DFT results

DFT-HSE06 gives CsZnAmS3 in Cmcm a theoretical electronic band gap of 1.6 eV.
DFT-HSE06 gives Ge4TeSe3 in P63mc a theoretical Eg (direct) of 0.28 eV and a bandgap calculated with spin–orbit coupling (SOC) of 0.23 eV.